Simulation summary

Task: estimate the r2SCAN+rVV10 result for BaSrBiInO6 (space group #216).
Answer: magnetic moment per atom 0.00 Bohr magnetons per atom

Task: estimate the r²SCAN result for Hf2ZrSi2 (space group #127).
Answer: volume 18.2 Å³ per atom